Calculated properties

Mg on Hf's site next to a vacancy of O in HfZrO4 (Pc) (polar orthorhombic phase, Hf and Zr in alternate (001) planes, charge +1, spin 1/2, on the O site with 2 Hf and 1 Zr at a mean 2.11 Å, about C1 symmetry, nucleus: Zr with 7 O at 2.10 to 2.22 Å, 2.15 Å from the atom with the most spin) was studied in r2SCAN on HSE06 geometries (remark: this charge is never the stable one; the isotropic part lacks core polarization; in a test radical the isotropic part was over 25% off the all-electron value), where its axial hyperfine parameter b of ⁹¹Zr (defined by A∥ = a + 2b) equals 0.53 MHz.

Within HSE06-D3(BJ)//r2SCAN+rVV10 with a CCSD(T) cluster correction, the reaction O-SiH2Me* + H2O → O-SiHMe(OH)* + H2 (co-reactant's ligand exchange; following O-H* + SiH3Me → O-SiH2Me* + H2; the grafted Si is bonded to one O of the surface) on amorphous SiO2 with a surface OH density of 4.1 nm⁻² (in-plane supercell area of 1.45 nm²) (remark: r2SCAN+rVV10 missed its lab check on barriers; one patch of a glass that a learned potential made) is found to have an energy barrier relative to the adsorbed reactants of 1.51 eV, an energy of the activated complex with the isolated reactants taken as zero of 0.92 eV and a reverse barrier from the adsorbed products of 2.17 eV.

Within PBE0-D3(BJ)/SMD//B3LYP-D4, the cleavage of the Si–Si bond in the Si cluster model Si(SiH3)F2-SiH3 by aqueous HF2⁻ (plus 6 explicit H2O, etchant conc. 1 M, proceeding associatively) (remark: this method missed its lab check; the change with temperature is unreliable; rough, as its top isn't a saddle; B3LYP-D4 and ωB97M-V disagree, so the saddle may be misplaced) is found to have a common logarithm of the transition-state theory (TST) rate per bond per second in 1 molar etchant at 80 °C of 3.2.

Mercury at the titanium position in rutile titanium(IV) oxide (No. 136) (total magnetic moment 1 μB for q = -1 and 0 μB for q = -2) was studied in DD-r2SCAN (remark: one charge is never the lowest (negative U); depends on the cell's size), where its (-1/-2) CTL above the VBM equals 0.83 eV and its (-1/-2) CTL below the CBM equals 2.64 eV.

Within r2SCAN, Rh interstitial in a-Nb2O5 (charge state q = +2, lowest-energy site per supercell, averaged over supercells) (remark: this method missed its lab check; a learned potential made the glass) is found to have a shortest interatomic distance from Rh of 2.00 angstrom.

Within PBEsol on HSE06 geometries, carbon at the oxygen position adjacent to zirconium at the hafnium position in m-hafnium(IV) oxide (charge -1, spin 1/2, on the O site with 4 Hf at a mean 2.20 Å, about C1 symmetry, nucleus: O with 3 Hf at 2.04 to 2.15 Å, 2.92 Å from the atom with the most spin) (remark: this charge is never the stable one) is found to have a ¹⁷O hyperfine coupling (A_xx + A_yy + A_zz)/3 of -6.06 MHz, an electron–nuclear dipolar coupling constant T for ¹⁷O (A∥ = A_iso + 2T) of -4.22 MHz, a ¹⁷O NQCC of -0.58 MHz and a Voronoi spin population of the atom of 0.028 electrons.

Within binary-encounter-Bethe (BEB) theory on G0W0 levels//ωB97X-D3(BJ), gaseous Sn(allyl)Me3 (name: (allyl)trimethyltin) (remark: not checked against measurements) is found to have a total cross section for ionization by electron impact at 70 eV of 22.5 Å², a total cross section for ionization by electron impact at 100 eV of 21.4 Å², a total cross section for ionization by electron impact at 200 eV of 16.5 Å², a total cross section for ionization by electron impact at 500 eV of 9.41 Å² and a total cross section for ionization by electron impact at 1000 eV of 5.64 Å².

antipolar orthorhombic Pbca Hf0.5Zr0.5O2 with a barium cation fraction of 3.12% and a compensating oxygen-vacancy concentration of 1.56% of O sites (coherent with the (111) plane of the polar phase at +1% biaxial strain, in its own most stable orientation, one SQS supercell (Zr16Hf15BaO63)) was studied in r2SCAN+rVV10 (remark: not checked against measurements), where its energy relative to the polar orthorhombic Pca2_1 film equals -10.3 meV per formula unit.

Within rev-vdW-DF2, Hf(cyclo[CCHCHCHCH])Cp adsorbed on Hf/N-terminated HfN(100) is found to have a q_Bader(ads) of -0.68 e, a ΔΦ upon adsorption (1 adsorbate per 1.54 nm²) of 0.40 eV and a highest harmonic wavenumber of the adsorbate of 3152 1/cm.

Within r2SCAN on HSE06 geometries, scandium at the silicon position adjacent to the fluorine interstitial in 4H-carborundum (4H polytype, charge -1, spin 1/2, on the quasi-cubic site of Si, about C1 symmetry, nucleus: C with 3 Si at 1.81 to 1.92 Å and 1 Sc at 2.26 Å, with the most spin) (remark: this charge is never the stable one; in a test radical the isotropic part was over 25% off the all-electron value) is found to have an isotropic ¹³C hyperfine coupling constant of 101 MHz and a b(¹³C) (where A∥ = a + 2b) of 56.3 MHz.

Within optB88-vdW//rev-vdW-DF2, O-precovered Ir(211) (9.1 O per nm²) with adsorbed CO2 (in-plane cell area 1.09 nm²) (remark: the same calculation in rev-vdW-DF2 missed its lab check on clean surfaces; the layer has a lower arrangement that the search missed; the search may have missed a lower arrangement of the layer; it binds differently on the clean surface) is found to have a coverage-induced change in adsorption energy from the clean surface (positive if weaker) of 0.31 eV.

NbN (niobium(III) nitride) (No. 225) (one-dimensional strain normal to (110), laterally clamped) was studied in RPBE (remark: not checked against measurements; in r2SCAN the structure is unstable, or nearly so, even before it's strained; earlier instabilities weren't tested), where its σ_ideal (uniaxial strain, first true-stress peak) equals 43.4 GPa and its engineering tensile strain at peak stress equals 33 %.